Calculations on a magnesium dopant on a silicon site (MgSi) in orthorhombic TiSi<sub>2</sub> (titanium disilicide) (space group Fddd) (rich conditions defined by equilibrium with the elemental solids or by vacancy formation energies falling to zero, other intermetallic or compound phases disregarded) with optB86b-vdW on r2SCAN geometries (remark: not checked against measurements) yield a heat of solution of bulk magnesium at the Ti-rich limit of 0.74 eV and a heat of solution of bulk magnesium at the Si-rich limit of 1.56 eV. With GGA-PBEsol, we obtain for V3Zn2N (space group P4132) (r2SCAN structure) a ρ₀λ product (constant mean free path approximation) of 41.5 ×10⁻¹⁶ Ω m².